Within hybrid DFT (HSE06), interstitial H near the interface of Al2O3 on cation-terminated In0.5Ga0.5As(001) (0.6 Å into the amorphous Al2O3 from interface 1, the upper cation-terminated (001) face of In0.5Ga0.5As against Al2O3, bonded to 1 O at charge +1, bonded to 1 O at charge -1) (remark: one site in one model; one charge is only metastable; includes a wider rearrangement of the stack; the H stays a proton, with its electrons on the stack's own atoms; this method missed its lab check) is found to have a defect transition level (+1/-1) above EV of In0.5Ga0.5As of 1.20 eV, an energy from the +1/-1 defect transition level up to the In0.5Ga0.5As CBM of -0.68 eV, a (+1/-1) charge transition level above the a-Al2O3 VBM of 3.54 eV and a separation between the amorphous Al2O3 conduction-band edge and the +1/-1 trap level, EC − Et of 1.90 eV.

An O atom (bonded to 1 In, 1 Ga and 1 Zn; 3.15 Å from the defect) at an O vacancy holding one H (charge +1; as H on metal; the missing O was bonded to 1 In and 2 Ga; nearest metals Ga at 1.7 Å, In at 2.7 Å, Ga at 2.9 Å, Ga at 3.0 Å and Zn at 3.1 Å) in amorphous In-Ga-Zn oxide (In:Ga:Zn = 1:2:1) was studied in LAK on r2SCAN geometries (remark: such values missed their lab check; a learned potential made the glass), where its ¹⁷O quadrupolar coupling constant C_Q equals 4.93 MHz.

Within r2SCAN ΔSCF on r2SCAN+rVV10 geometries, an N atom (in C12H31MoN4, which has no bond to the surface; bonded to H, 2 C and Mo) of reacted Mo(NtBu)2(NMe2)2 (turned into C12H31MoN4 (with H from the slab, with no bond to the surface)) on Ru(0001), with a full layer of H in fcc hollows (coverage 0.63 per nm²) (remark: not checked against measurements; other products may be lower; a charge-transfer final state, so the main line may lie higher) is found to have a core-level N 1s binding-energy shift (relative to N bonded to 2 C and Mo in gaseous Mo(NtBu)2(NMe2)2, after adding the adsorbate-free surface's work function) of 2.69 eV and a final-state (screening) part of the N 1s shift (relative to N bonded to 2 C and Mo in gaseous Mo(NtBu)2(NMe2)2, after adding the adsorbate-free surface's work function) of -1.14 eV.

Within hybrid DFT (HSE06), a missing aluminum atom near the interface of Al0.25Ga0.75N coherently grown on GaN(0001) (3.5 Å into the Al0.25Ga0.75N from interface 2, the N-face (000-1) of GaN against Al0.25Ga0.75N, site bonded to 4 N) (remark: one site in one model; this method missed its lab check) is found to have a defect transition level (-1/-2) above EV of Al0.25Ga0.75N of 2.01 eV, an energy from the -1/-2 defect transition level up to the Al0.25Ga0.75N CBM of 1.71 eV, a defect transition level (-2/-3) above EV of GaN of 2.16 eV, an energy from the -2/-3 defect transition level up to the GaN CBM of 1.05 eV, a defect transition level (-2/-3) above EV of Al0.25Ga0.75N of 2.40 eV and an energy from the -2/-3 defect transition level up to the Al0.25Ga0.75N CBM of 1.31 eV.

Within r2SCAN on r2SCAN+rVV10 geometries, a Pca2_1 Hf0.5Zr0.5O2 (100) slab in vacuum (6 cation layers) (polar axis c, Hf and Zr in alternate planes, 1×2 cell, bare, doped with 1 Ce for Hf per 51 Å² cell, dopants in the middle layers) (remark: not checked against measurements) is found to have a ΔE_sol per Ce, C1 CeO2 → m-HfO2 of 0.624 eV per Ce.

a free-standing (001) film of 6 cation layers cut from polar orthorhombic (Pca21) Hf0.5Zr0.5O2 (polar axis c, Hf and Zr in alternate planes, 1×2 cell, with 2 × (OH⁻ added on the positive face and H⁺ added on the negative face), doped with 2 Sc for Hf and 1 O vacancy per 53 Å² cell, dopants in the middle layers) was studied in PBEsol on r2SCAN+rVV10 geometries (remark: not checked against measurements; includes a rearrangement of a face; sensitive to the arrangement of H; its sign can depend on which middle layer the dopants took), where its vacuum-level offset of the doped film minus that of the undoped film (positively polarized surface relative to negatively polarized surface) equals -1.19 eV.

W substituting for Al at the Σ11 (113)[1-10] symmetric tilt grain boundary in L12 Al3Sc (one solute atom per 1.11 nm²) was studied in DFT (PBEsol) (remark: not checked against measurements), where its Rice-Wang embrittlement energy per solute atom, signed negative for embrittlers and positive for cohesion enhancers, solute not redistributed after cleavage equals 0.94 eV.

Within r2SCAN+rVV10, the band of the antisymmetric Ga-N stretch of N bonded to three Ga and Mo (the highest in wavenumber of 3 such; one mode per cell) at the reacting site after the step MoO2Cl2 → MoO2Cl* + Cl* on bare GaN(10-10) (1.0 nm² cell) (remark: the product may have lower forms) is found to have a band position (harmonic approximation) of 603 cm-1.

gaseous SiCl2(OSiH3) (name: dichloro(siloxo)silicon) was studied in binary-encounter-Bethe (BEB) theory on G0W0 levels//ωB97X-D3(BJ) (remark: not checked against measurements), where its 10 eV total electron ionisation (EI) cross-section equals 0.0777 Å², its 12 eV total electron ionisation (EI) cross-section equals 0.274 Å², its 15 eV total electron ionisation (EI) cross-section equals 1.91 Å², its 20 eV total electron ionisation (EI) cross-section equals 5.58 Å², its 30 eV total electron ionisation (EI) cross-section equals 10.6 Å² and its 50 eV total electron ionisation (EI) cross-section equals 14.5 Å².

SiHCl2 adsorbed on Si-terminated CoSi2(111) precovered with 2.7 Me-amd per nm² (1.49 nm² cell, Me-amd: N,N'-dimethylacetamidinate) was studied in r2SCAN+rVV10//rev-vdW-DF2 (remark: the same calculation in rev-vdW-DF2 missed its lab check on clean surfaces; the layer has a lower arrangement that the search missed), where its reaction energy to form it from the gases HCl, SiH4 and H2 equals -2.65 eV.

The recoil ejection of Cl from the surface of initially bare Cu(110), then modified (added Cl: 5.6 per nm²) (kick along the outward normal to the Cl atom, which has 2 Cl-Cu bonds to the surface and is outermost, 0.72 nm² cell at 0 K) was studied in r2SCAN molecular dynamics (remark: this method missed its lab check on differences between elements' cohesive energies), where its threshold energy for recoil ejection equals 3.91 eV and its recoil-threshold to frozen-atom-removal energy ratio equals 1.07.

An O atom (of a hydroxyl; neighbours Zn at 2.12 Å (which has 5 O), In at 2.18 Å (5 O), In at 2.34 Å (6 O); H at 0.987 Å; 0.99 Å from the defect) at interstitial H (charge +1; as a hydroxyl; nearest metals In at 2.5 Å, Zn at 2.5 Å, In at 2.6 Å, In at 2.8 Å and In at 3.0 Å) in In-Ga-Zn oxide (amorphous, 4:1:1 metal atomic ratio) (1 eV line broadening, absolute energy scale set by the measured peak of ZnO) was studied in r2SCAN with half a core hole (remark: such values missed their lab check; a learned potential made the glass), where its photon energy at which the O K-edge absorption cross section first reaches 0.25 Mb equals 533.17 eV, its centroid energy of the O K-edge absorption spectrum between 528 and 548 eV equals 539.62 eV, its energy position of peak 1 of 2 in the O K-edge X-ray absorption near-edge structure equals 536.4 eV and its position of the 2nd of 2 oxygen K-edge absorption peaks equals 539.3 eV.

Within DD-r2SCAN, a defect pair of a Mg-on-Si substitution and a Ge-on-Si substitution in alpha-quartz silicon(IV) oxide (P3_221, #154) (global-minimum configuration found for each charge state) (remark: depends on the cell's size; not checked against measurements) is found to have a lowest principal value of the force dipole tensor at defect charge q = 0 (positive when it dilates the crystal) of -12.3 eV, a P2 (q = 0), elastic dipole tensor eigenvalue with P1 ≤ P2 ≤ P3 (positive for expansion) of 9.3 eV and a largest principal value of the elastic dipole tensor in charge state 0 (positive for lattice expansion) of 17.7 eV.

Within hybrid DFT (HSE06), Pb on Se's site in free-standing monolayer 2H-MoSe2 is found to have a stable defect charge q (EF = midgap) of 0.00 e, a highest stable charge state of 1 e and a lowest thermodynamically stable charge state of -1 e.

three-coordinated Si defect (2 × Si, 1 × O neighbors) near the interface of Si(001) with Al2O3 (0.6 Å into the Si from interface 1, the upper (001) face of Si against Al2O3, total charge 0, reaction: among the atoms of Si-H + HCl, a step that breaks Si-H and O-H and forms Si-Cl, Al-O and H-H) was studied in RPBE (remark: one path at one site in one model; not checked against measurements), where its relative energy of the initial configuration (zero: neutral passivated defect alone + gaseous HCl) equals 1.00 eV.

An O atom (bonded to 3 In at 2.05 to 2.15 Å) in In-Zn-O in the amorphous phase (In:Zn at. ratio 5:1) (quenched, defect-free, sample ID 6) was studied in DFT (r2SCAN) (remark: such values missed their lab check; a learned potential made the glass), where its ¹⁷O quadrupolar coupling constant C_Q equals 4.27 MHz and its asymmetry parameter η of the electric field gradient tensor equals 0.58.

extra O atom at an interstitial site near the amorphous HfO2/amorphous In2O3 interface (depth 2.9 Å in amorphous In2O3 measured from interface 2, bonds to 1 Hf and 2 In in the +1 charge state and to 4 In in the -2 state) was studied in DFT (r2SCAN) (remark: one site in one model; one charge is only metastable; the glass itself may hold the carrier; the defect moves or rebonds away from this site; not converged with the cell's size; the same calculation in HSE06 missed its lab check), where its (0/-2) charge transition level above the a-In2O3 VBM equals 1.28 eV.

Within PBEsol on HSE06 geometries, a Mn-on-Zr substitution in monoclinic zirconium(IV) oxide (P2_1/c, #14) (charge 0, spin 3/2, about C1 symmetry, nucleus: Zr with 7 O at 2.04 to 2.26 Å, 3.12 Å from the atom with the most spin) (remark: not checked against measurements) is found to have a ⁹¹Zr quadrupole coupling constant CQ of -19.5 MHz.

Within r2SCAN on HSE06 geometries, Ag on Hf's site in HfZrO4 (Pc) (polar orthorhombic phase, Hf and Zr in alternate (001) planes, charge -2, spin 1/2, about C1 symmetry, nucleus: Zr with 7 O at 2.05 to 2.24 Å, 3.44 Å from the atom with the most spin) is found to have a spin-up minus spin-down electron count in the atom's Voronoi cell of -0.002 electrons.

GaN:Gd (33.3 cat%), layered hexagonal structure with the layers fixed flat (lattice-matched in plane to wurtzite (0001), biaxially strained by -2%, one SQS supercell (Ga32Gd16N48)) was studied in r2SCAN+rVV10 (remark: not checked against measurements), where its lattice constant a equals 3.336 Å and its c equals 5.824 Å.

Within optB86b-vdW, ZrSSe on HfSe2 with the S plane at the interface (S-Zr-Se upward), AbC CbA stacking (anion positions in capital letters, lowest plane first, strained to remove the lattice mismatch) (remark: not checked against measurements; sensitive to the choice of valence shells) is found to have a total energy relative to the AbC AcB stacking of 61.37 meV per unit cell and a d_int (distance between the layers' facing atomic planes) of 3.532 Å.

the SiF3-Si(OH)3 + CH3CO3H reaction (aqueous Si-Si oxidation, cluster model of Si) (with 3 extra water molecules treated explicitly, 1 mol L⁻¹ etchant, oxidation via a multistep mechanism) was studied in B3LYP-D4/C-PCM (remark: this method missed its lab check), where its Gibbs free energy increase at 25 °C between the two points that define the ωB97M-V barrier equals 10.4 kJ mol⁻¹.

Within DFT (r2SCAN), Ni diffusion via vacancies in ruthenium monosilicide (RuSi) (Pm-3m, #221) (substitutional on the Si site, paired with V_Si) (remark: this method missed its lab check; may not be converged with the cell's size) is found to have an activation energy for diffusion with a frozen-in vacancy concentration of 3.10 eV.

Within PBEsol ΔSCF on r2SCAN+rVV10 geometries, an O atom (in C6H15O3Ti; bonded to C and Ti, and to Hf of the surface) of the adsorbed product of the step O-Ti(OiPr)3* + H2O → O-Ti(OH)(OiPr)2* + iPrOH (earlier: Ti(OiPr)4 binds at O-H and loses OiPr as iPrOH) on hydroxylated monoclinic HfO2(-111), with 2.3 terminal OH and 2.3 bridging OH per nm² (coverage 0.76 per nm²) (remark: not checked against measurements; the product may have lower forms) is found to have an O 1s binding energy shift referenced to the O bonded to C and Ti in gas-phase TTIP of 0.14 eV.

gaseous GaH3(py) (name: trihydrido(pyridine)gallium) was studied in binary-encounter-Bethe (BEB) theory on G0W0 levels//ωB97X-D3(BJ) (remark: not checked against measurements), where its 70 eV total electron ionisation (EI) cross-section equals 17.3 Å², its 100 eV total electron ionisation (EI) cross-section equals 16.8 Å², its 200 eV total electron ionisation (EI) cross-section equals 13.6 Å², its 500 eV total electron ionisation (EI) cross-section equals 8.20 Å² and its 1000 eV total electron ionisation (EI) cross-section equals 5.08 Å².

A Zn atom (bonded to 4 O; 2.93 Å from the defect) at interstitial H (charge +1; as a hydroxyl; nearest metals In at 2.4 Å, Zn at 2.4 Å, Zn at 2.5 Å, Zn at 2.6 Å and Zn at 2.7 Å) in amorphous In-Ga-Zn oxide (In:Ga:Zn = 2:1:3) was studied in HSE06 on r2SCAN geometries (remark: such values missed their lab check; a learned potential made the glass; the sign means little, as η is near 1), where its ⁶⁷Zn quadrupolar coupling constant C_Q equals 22.5 MHz.

A defect pair of a Mg-on-Al substitution and a Hf-on-Al substitution in θ-aluminum(III) oxide (charge +1, spin 1/2, on the Al site with 6 O at a mean 1.93 Å and the Al site with 6 O at a mean 1.93 Å, about C1 symmetry, nucleus: O with 2 Al at 1.73 Å and 1 Mg at 1.97 Å, 2.9 Å from the atom with the most spin) was studied in hybrid DFT (HSE06) (remark: HSE06, which gave the structure, may spread the hole too far), where its ¹⁷O HFC principal value Aii (lowest in magnitude) equals 0.92 MHz, its principal component of A(¹⁷O) with the second-largest magnitude equals 1.00 MHz, its largest-magnitude principal value of the ¹⁷O hyperfine tensor equals -12.0 MHz and its core-polarization contribution to the ¹⁷O isotropic hyperfine coupling constant equals 3.36 MHz.

Within HISS, a doubly H-occupied O vacancy in amorphous indium gallium oxide (In/Ga = 1/2) (remark: a learned potential made the glass; not checked against measurements; only 4 of 8 sites gave a value; a larger cell would probably lower r2SCAN's barrier at some sites) is found to have a std. dev. over sites of the min. single-hop barrier height, 2 H on metals → H on metal + OH, q = 0 of 0.29 eV and a std. dev. over sites of the lowest activation energy Ea for forming H2 from two metal–hydrogen bonds in one step (charge 0) of 0.58 eV.

A F-on-P substitution in InAlP2 (P-4m2, #115) was studied in hybrid DFT (HSE06) (remark: a further charge may be stable), where its maximum stable charge state equals 2 e.

Within hybrid DFT (HSE06), a defect pair of O at a substitutional site and B at a substitutional site in diamond (carbon) (global-minimum configuration found for each charge state) (remark: the spin is unsure) is found to have a lowest diagonal component of the elastic dipole tensor in its principal axes, for charge state -1 and a Fermi level at the valence band edge (positive if it swells the crystal) of 1.5 eV, a P2 (principal elastic dipole components ordered P1 ≤ P2 ≤ P3, positive = expansive), q = -1, EF = E_VBM of 23.3 eV and a maximum principal elastic dipole, charge -1, EF − E_VBM = 0 (positive for expansion) of 23.8 eV.

An O atom (bonded to 4 In; 2.72 Å from the defect) at interstitial H (charge -1; as H on metal; nearest metals Zn at 1.7 Å, In at 1.8 Å, In at 2.8 Å, In at 2.8 Å and Ga at 3.4 Å) in In-Ga-Zn oxide (amorphous, 3:1:2 metal atomic ratio) was studied in HSE06 on r2SCAN geometries (remark: such values missed their lab check; a learned potential made the glass; usually not the lowest form at this charge), where its ¹⁷O quadrupolar coupling constant C_Q equals 3.90 MHz.

V_O near the orthorhombic HfO2(100)/amorphous SiO2 interface (0.3 Å deep in the o-phase HfO2, relative to interface 1) was studied in hybrid DFT (HSE06) (remark: one site in one model; a metastable level; includes a wider rearrangement of the stack; this method missed its lab check), where its thermodynamic transition level (+2/+1) with respect to the valence band maximum of orthorhombic HfO2 equals 4.68 eV and its thermodynamic transition level (+1/0) with respect to the valence band maximum of orthorhombic HfO2 equals 2.86 eV.